First-principles data

CoNi₄ (I4/m); HSE06; density of states within about 0.2 eV of the Fermi level 0.282 states/eV per atom; spin polarisation near the Fermi level -32.29 %; largest spin moment on one atom 2.131 μB
HgSbAs (P3m1); MS0; density of states within about 0.2 eV of the Fermi level 0.318 states/eV per atom; mean Fermi velocity 9.147 10⁵ m/s
Hf₂Pt₃Cu₃ (Pmmm), at p = 6 GPa; LDA; density of states within about 0.2 eV of the Fermi level 0.694 states/eV per atom
Pd₆SbTe₂ (I4mm), at p = 7.5 GPa; r²SCAN-L; density of states within about 0.2 eV of the Fermi level 0.560 states/eV per atom
ScPd2Ga4 (R-3m), -2% uniaxial strain along [11-20]; HSE12s; density of states within about 0.2 eV of the Fermi level 0.296 states/eV per atom; energy relative to the unstrained cell 2.216 meV/atom; uniaxial stress, positive in tension -2.158 GPa
ordered Hf₀.₅Ti₀.₅VN₂ (Pmm2), +1.6% uniaxial deformation along [001], cell otherwise fixed; TPSS; density of states within about 0.2 eV of the Fermi level 0.609 states/eV per atom
CsMg2Sn2As3 (Pmmm); PBEsol; density of states within about 0.2 eV of the Fermi level 0.179 states/eV per atom
Hf₃Si (Pmmn); PBEsol; density of states within about 0.2 eV of the Fermi level 0.601 states/eV per atom
LaTaSbO₆ (P312), same cell size and shape as LaRuSbO₆; LDA; density of states within about 0.2 eV of the Fermi level 0.462 states/eV per atom
Hf₃Cr₂C₂N₃ (I4mm); revTPSS; density of states within about 0.2 eV of the Fermi level 0.298 states/eV per atom; spin polarisation near the Fermi level 37.15 %; largest spin moment on one atom 2.819 μB
NiCo₂Ge₂ (Pmma); r2SCAN; density of states within about 0.2 eV of the Fermi level 0.634 states/eV per atom
Re₃Ir (Pm3̄m), (001) biaxial strain, ε = +1%; PBEsol; density of states within about 0.2 eV of the Fermi level 0.754 states/eV per atom; mean Fermi velocity 5.423 10⁵ m/s; energy relative to the unstrained cell 5.189 meV/atom; mean in-plane stress, positive in tension 5.699 GPa
FePdNi₂N (P4/mmm); r2SCAN; density of states within about 0.2 eV of the Fermi level 0.567 states/eV per atom; spin polarisation near the Fermi level -53.84 %; largest spin moment on one atom 2.989 μB
Fe₅Ir (Cmmm), at p = 5 GPa; r²SCAN-L; density of states within about 0.2 eV of the Fermi level 0.719 states/eV per atom; spin polarisation near the Fermi level 26.06 %; largest spin moment on one atom 2.603 μB
RhNiAgAl₃ (Amm2); SCAN; density of states within about 0.2 eV of the Fermi level 0.340 states/eV per atom
Ge₂TeSe₆ (C2/m); r2SCAN; density of states within about 0.2 eV of the Fermi level 0.140 states/eV per atom